Simulation summary

## MnBiSbSe<sub>4</sub>, 2D form
SCAN results
largest local spin magnetic moment μ<sub>spin</sub>: 4.313 Bohr magnetons

## AgCrO<sub>2</sub> (silver chromite) in C2/m, monoclinic, (100) plane strained biaxially by -3%
LAK results
largest local spin magnetic moment μ<sub>spin</sub>: 2.808 Bohr magnetons